DFT-LDA predicts that Mn2CrSi [#139] (remark: doubtful) has a compression modulus of 255 GPa.